{"formula": "intermetallic Mg3Ir3Ga2", "sg": "#71", "xc": "DFT-r2SCAN", "reflectance at a wavelength of 450 nm [%]": 47, "reflectance at a wavelength of 550 nm [%]": 51, "reflectance at a wavelength of 633 nm [%]": 54, "reflectance at a wavelength of 650 nm [%]": 56}
{"formula": "PdGeTe4", "sg": "#10", "xc": "r2SCAN+rVV10", "reflectance at a wavelength of 450 nm [%]": 78, "reflectance at a wavelength of 550 nm [%]": 81, "reflectance at a wavelength of 633 nm [%]": 82, "reflectance at a wavelength of 650 nm [%]": 81}
{"formula": "intermetallic Hf3NiGa2Al3", "sg": "#189", "xc": "DFT-r2SCAN", "reflectance at a wavelength of 450 nm [%]": 54, "reflectance at a wavelength of 550 nm [%]": 54, "reflectance at a wavelength of 633 nm [%]": 52, "reflectance at a wavelength of 650 nm [%]": 52}
{"formula": "Mg6IrBi2", "sg": "P-62m", "xc": "DFT-r2SCAN", "reflectance at a wavelength of 450 nm [%]": 47, "reflectance at a wavelength of 550 nm [%]": 51, "reflectance at a wavelength of 633 nm [%]": 49, "reflectance at a wavelength of 650 nm [%]": 49}
{"formula": "lanthanum magnesium rhodium antimonide La2MgRh3Sb4", "sg": "#115", "xc": "DFT-r2SCAN", "reflectance at a wavelength of 450 nm [%]": 44, "reflectance at a wavelength of 550 nm [%]": 42, "reflectance at a wavelength of 633 nm [%]": 41, "reflectance at a wavelength of 650 nm [%]": 41}
{"formula": "Sc6CO2N2", "sg": "#12", "xc": "DFT-r2SCAN", "reflectance at a wavelength of 450 nm [%]": 27, "reflectance at a wavelength of 550 nm [%]": 27, "reflectance at a wavelength of 633 nm [%]": 33, "reflectance at a wavelength of 650 nm [%]": 35}
{"formula": "Cu5Ge2", "sg": "Cmcm", "xc": "DFT-r2SCAN", "reflectance at a wavelength of 450 nm [%]": 57, "reflectance at a wavelength of 550 nm [%]": 66, "reflectance at a wavelength of 633 nm [%]": 81, "reflectance at a wavelength of 650 nm [%]": 82}
{"formula": "intermetallic ScGaAl2", "sg": "#123", "xc": "DFT-r2SCAN", "reflectance at a wavelength of 450 nm [%]": 66, "reflectance at a wavelength of 550 nm [%]": 65, "reflectance at a wavelength of 633 nm [%]": 61, "reflectance at a wavelength of 650 nm [%]": 60}
{"formula": "intermetallic ScHfMn4", "sg": "#216", "xc": "DFT-r2SCAN", "reflectance at a wavelength of 450 nm [%]": 50, "reflectance at a wavelength of 550 nm [%]": 52, "reflectance at a wavelength of 633 nm [%]": 57, "reflectance at a wavelength of 650 nm [%]": 58}
{"formula": "titanium tantalum boride TiTaB4", "sg": "#119", "xc": "DFT-r2SCAN", "reflectance at a wavelength of 450 nm [%]": 43, "reflectance at a wavelength of 550 nm [%]": 50, "reflectance at a wavelength of 633 nm [%]": 61, "reflectance at a wavelength of 650 nm [%]": 64}
{"formula": "Ti2Fe2Rh2InAl", "sg": "P-4m2", "xc": "DFT-r2SCAN", "reflectance at a wavelength of 450 nm [%]": 53, "reflectance at a wavelength of 550 nm [%]": 49, "reflectance at a wavelength of 633 nm [%]": 49, "reflectance at a wavelength of 650 nm [%]": 51}
{"formula": "intermetallic Sr6Mg7", "sg": "#166", "xc": "DFT-r2SCAN", "reflectance at a wavelength of 450 nm [%]": 63, "reflectance at a wavelength of 550 nm [%]": 71, "reflectance at a wavelength of 633 nm [%]": 78, "reflectance at a wavelength of 650 nm [%]": 79}
{"formula": "dysprosium silver antimonide DyAgSb2", "sg": "#129", "xc": "DFT-r2SCAN", "reflectance at a wavelength of 450 nm [%]": 46, "reflectance at a wavelength of 550 nm [%]": 45, "reflectance at a wavelength of 633 nm [%]": 46, "reflectance at a wavelength of 650 nm [%]": 46}
{"formula": "intermetallic NbVMo3", "sg": "#63", "xc": "DFT-r2SCAN", "reflectance at a wavelength of 450 nm [%]": 60, "reflectance at a wavelength of 550 nm [%]": 61, "reflectance at a wavelength of 633 nm [%]": 62, "reflectance at a wavelength of 650 nm [%]": 62}
{"formula": "intermetallic La2MgRh4Ga3", "sg": "#115", "xc": "DFT-r2SCAN", "reflectance at a wavelength of 450 nm [%]": 57, "reflectance at a wavelength of 550 nm [%]": 55, "reflectance at a wavelength of 633 nm [%]": 53, "reflectance at a wavelength of 650 nm [%]": 53}
{"formula": "intermetallic YMg2Pd9", "sg": "#166", "xc": "DFT-r2SCAN", "reflectance at a wavelength of 450 nm [%]": 56, "reflectance at a wavelength of 550 nm [%]": 60, "reflectance at a wavelength of 633 nm [%]": 64, "reflectance at a wavelength of 650 nm [%]": 64}
{"formula": "IrCu2", "sg": "C2/m", "xc": "DFT-r2SCAN", "reflectance at a wavelength of 450 nm [%]": 61, "reflectance at a wavelength of 550 nm [%]": 61, "reflectance at a wavelength of 633 nm [%]": 61, "reflectance at a wavelength of 650 nm [%]": 62}
{"formula": "intermetallic Mg3TaIr4", "sg": "#123", "xc": "DFT-r2SCAN", "reflectance at a wavelength of 450 nm [%]": 51, "reflectance at a wavelength of 550 nm [%]": 56, "reflectance at a wavelength of 633 nm [%]": 50, "reflectance at a wavelength of 650 nm [%]": 50}
{"formula": "Cu3AuAl2", "sg": "C2/m", "xc": "DFT-r2SCAN", "reflectance at a wavelength of 450 nm [%]": 60, "reflectance at a wavelength of 550 nm [%]": 63, "reflectance at a wavelength of 633 nm [%]": 67, "reflectance at a wavelength of 650 nm [%]": 67}
{"formula": "Y2Ru3Pd", "sg": "R-3m", "xc": "DFT-r2SCAN", "reflectance at a wavelength of 450 nm [%]": 60, "reflectance at a wavelength of 550 nm [%]": 69, "reflectance at a wavelength of 633 nm [%]": 68, "reflectance at a wavelength of 650 nm [%]": 68}
{"formula": "intermetallic Rh2PtZn8", "sg": "#71", "xc": "DFT-r2SCAN", "reflectance at a wavelength of 450 nm [%]": 51, "reflectance at a wavelength of 550 nm [%]": 57, "reflectance at a wavelength of 633 nm [%]": 58, "reflectance at a wavelength of 650 nm [%]": 58}
{"formula": "intermetallic ScPt6Ga", "sg": "#123", "xc": "DFT-r2SCAN", "reflectance at a wavelength of 450 nm [%]": 61, "reflectance at a wavelength of 550 nm [%]": 55, "reflectance at a wavelength of 633 nm [%]": 57, "reflectance at a wavelength of 650 nm [%]": 56}
{"formula": "LaZn4Ga3", "sg": "P4/mmm", "xc": "DFT-r2SCAN", "reflectance at a wavelength of 450 nm [%]": 60, "reflectance at a wavelength of 550 nm [%]": 56, "reflectance at a wavelength of 633 nm [%]": 52, "reflectance at a wavelength of 650 nm [%]": 51}
{"formula": "ordered TiNiIrGa0.5Al0.5", "sg": "#115", "xc": "DFT-r2SCAN", "reflectance at a wavelength of 450 nm [%]": 52, "reflectance at a wavelength of 550 nm [%]": 54, "reflectance at a wavelength of 633 nm [%]": 53, "reflectance at a wavelength of 650 nm [%]": 54}